DFT results

formula	space group	case	method	remark	result
AgCu4F8	#12	-	r²SCAN+rVV10	-	N(E) within ~0.4 eV of EF 0.368 states/eV per atom; spin polarization near the Fermi level -100 %; largest on-site spin moment 0.626 μB
TiTaMo2	#123	Nb_Ta, 1 of 8 replaced	PBEsol	-	substitution energy E_sub 0.08 eV
Cs2Cd2SPo2	C2/m	(010) surface, 4.7 Å film	HSE06	-	E_surf 0.23 J m-2
Mg4In5Ga	P4/mmm	-	HSE12s	-	N(E) within ~0.2 eV of EF 0.339 states/eV per atom
tantala (Ta2O5)	#55	-	PBEsol	-	electron band mass 0.69 m0
Ti6NO2	P-31m	-	MACE-MPA-0 (machine-learned potential)	-	elastic constant C44 101.0 GPa; νH 0.275; polycrystalline P-wave velocity 7.981 km s⁻¹; S-wave velocity of the polycrystalline material 4.444 km s⁻¹; Debye temperature from elastic constants 639.1 K
Fe2MnGeN	I4/mcm	-	PBEsol+DMFT	not the ground state	long-time d-shell moment in the paramagnet (maximum over sites) 1.323 μB; largest instantaneous d-shell moment m_inst 2.349 μB; mass enhancement factor 2.258
CaCuAs	#109	(110) surface plane, film thickness 5.8 Å	HSE06	-	calculated minimum direct band gap 1.134 eV